First-principles data

Calculations on orthorhombic ScSBr [Pmmn] with r2SCAN+rVV10 yield a shear modulus of elasticity of 22 GPa and a Young's modulus of 52 GPa. With r2SCAN, we obtain for monoclinic LiMgZnTa<sub>2</sub>N<sub>5</sub> [Cc] a shear modulus of elasticity of 54 GPa and a Young's modulus of 139 GPa. Calculations on tetragonal Nb<sub>2</sub>Mn [I4/mcm] with r2SCAN yield a shear modulus of elasticity of 47 GPa and a Young's modulus of 128 GPa. Calculations on monoclinic BaV<sub>8</sub>O<sub>20</sub> [P2] with r2SCAN+U yield a shear modulus of elasticity of 17 GPa and a Young's modulus of 44 GPa. With r2SCAN+rVV10, we obtain for tetragonal SrPb<sub>3</sub>OSe<sub>3</sub> [P4/mmm] a shear modulus of elasticity of 31 GPa and a Young's modulus of 78 GPa. Calculations on orthorhombic Mn<sub>3</sub>FeIr<sub>2</sub> [Imma] with r2SCAN yield a shear modulus of elasticity of 104 GPa and a Young's modulus of 260 GPa. Calculations on hexagonal Mn<sub>3</sub>C<sub>2</sub>N [P-6m2] with r2SCAN yield a shear modulus of elasticity of 167 GPa and a Young's modulus of 384 GPa. With r2SCAN+rVV10, we obtain for Ag9Cu3Au4Te6S2 [R3] (no spin) a shear modulus of elasticity of 11.5 GPa and a Young's modulus of 32 GPa. With r2SCAN+U, we obtain for rhombohedral CuInO<sub>3</sub> [R3c] a shear modulus of elasticity of 80 GPa and a Young's modulus of 206 GPa. With r2SCAN, we obtain for rhombohedral MgAl<sub>2</sub>SiO<sub>6</sub> [R-3] a shear modulus of elasticity of 133 GPa and a Young's modulus of 334 GPa. Calculations on MnFeIn2O6 [Pnma] with r2SCAN+U yield a shear modulus of elasticity of 74 GPa and a Young's modulus of 197 GPa. Calculations on trigonal Hf<sub>2</sub>Nb<sub>2</sub>Mn<sub>6</sub>GaAl [P-3m1] with r2SCAN yield a shear modulus of elasticity of 91 GPa and a Young's modulus of 209 GPa. Calculations on CsVF3 [R3m] with r2SCAN+U yield a shear modulus of elasticity of 31 GPa and a Young's modulus of 79 GPa. With r2SCAN, we obtain for tetragonal TiMnH [P4/nmm] a shear modulus of elasticity of 68 GPa and a Young's modulus of 166 GPa. With r2SCAN, we obtain for rhombohedral Rh<sub>7</sub>IrAl<sub>8</sub> [R3m] a shear modulus of elasticity of 70 GPa and a Young's modulus of 187 GPa. With r2SCAN, we obtain for orthorhombic ZrMoBC [Cmcm] a shear modulus of elasticity of 183 GPa and a Young's modulus of 446 GPa.